* Y_Hf in an amorphous-HfO2 stack between TiN(001) electrodes carrying 5.2×10¹⁴ additional O per cm², site coordinated to 1 N and 7 O, 2.8 Å from the electrode's surface plane at interface 1, 8.6×10¹³ cm⁻²: r2SCAN meta-GGA (remark: one site in one model; only its sign was checked against measurements) Δφbn (positive if EWF rises) 0.12 eV
* interstitial nitrogen in a stack of a-HfO2 and a-SiO2 between (001)-oriented TiN electrodes, enriched by 1.7 O atoms per nm², in the electrode's outer plane at interface 2 (with the amorphous SiO2), 8.6×10¹³ per cm²: LAK (remark: one site in one model; only its sign was checked against measurements) Δφbn (positive if EWF rises) 0.06 eV
* Sr_Hf defect in a Mo(110)/monoclinic HfO2(010)/Mo(110) capacitor (O excess of 5.6 nm⁻²), 2.9 Å from the electrode surface plane at interface 1, coordinated by 7 O, 9.4×10¹³ cm⁻²: HSE06 hybrid DFT (remark: one site in one model; only its sign was checked against measurements) Δφbn (positive if EWF rises) 0.29 eV
* Al on N's site in a stack of amorphous Ta2O5 between TiN(001) electrodes with 5.2 more O per nm², 1.5 Å from the electrode's outer plane at interface 1, at a site bonded to 5 Ti, 8.6×10¹³ per cm²: LAK (remark: one site in one model; the defect moves or rebonds away from this site; includes a wider rearrangement of the stack; only its sign was checked against measurements) Δφbn (positive if EWF rises) -0.53 eV